Computed values

According to r2SCAN+rVV10, a (103)-oriented surface of germanium monosulfide (Pmma) (S termination above Ge, S and Ge) has an out-of-plane displacement of outer sulfur atoms (positive away from the slab centre) of -0.25 Å.
At the DD-RSH-CAM level, F on S's site in Ag2CdZn3Ga2S8 (P1) (site 1a at 0.85 0.82 0.74) shows a charge-state transition level (1+/1−) referenced to the VBM of 2.62 eV and a charge-state transition level (1+/1−) under the CBM of 0.67 eV.
According to r²SCAN, a (101)-oriented surface of Ca2Pt7AlP3 (I-4m2) (Pt termination above P, Pt, Pt, Pt, P, Pt and P) has an electron work function of 5.2 eV.
At the r2SCAN+rVV10 level, a (102)-oriented surface of Cu2BeSiTe4 (I-42m) (Cu2BeSiTe4 termination above Cu2BeSiTe4) shows a γ_surf of 0.6 J/m2.
According to r2SCAN with HSE06 band edges, a Mn-for-Nb substitution in Sr4Nb2O9 (P63/m) has a charge-state transition level (2+/1+) referenced to the VBM of 0.21 eV and a charge-state transition level (2+/1+) under the CBM of 5.21 eV.
At the r2SCAN+rVV10 level, Ni3P2S8 (P-3m1) shows an E_above_hull of 79 meV/atom, a cohesive energy of 3.93 eV/atom and a theoretical density of 3.04 g/cm3.
According to r2SCAN+U, a (11-1)-oriented surface of RbMnF4·H2O (C2/c) (H termination above Rb) has a γ_surf of 0.2 J/m2.
According to r²SCAN, a (100)-oriented surface of Ti7MoN8 (Fm-3m) (Ti4N4 termination above Ti3MoN4 and, on the other side, Ti3MoN4 termination above Ti4N4) has a mean surface excess energy per unit area of 1.42 J/m2 and a mean direction-averaged surface stress (tensile positive) of 4.8 N/m.
At the r²SCAN level, a (100)-oriented surface of C15 NaAu2 (Na termination above 2 Au and, on the other side, 2 Au termination above Na) shows a mean surface excess energy per unit area of 0.78 J/m2 and a mean direction-averaged surface stress (tensile positive) of 0.7 N/m.
According to r²SCAN, a (20-1)-oriented surface of Sr9Cu2Zn4O14 (C2/m) (a half-occupied layer of Sr termination above SrZn) has a depth of empty surface states below the conduction band minimum of 0.63 eV and an isotropic surface stress f (tensile positive) of 0.2 N/m.
At the r²SCAN level, a (110)-oriented surface of AlTa3N4 (Pm-3m) (a half-occupied layer of Ta2N2 termination above AlTaN2) shows an isotropic surface stress f (tensile positive) of 5.9 N/m.
At the r²SCAN level, a randomly substituted solid solution of La0.75Gd1.25O3 (P-3m1) shows an atomic volume of 15 A^3/atom.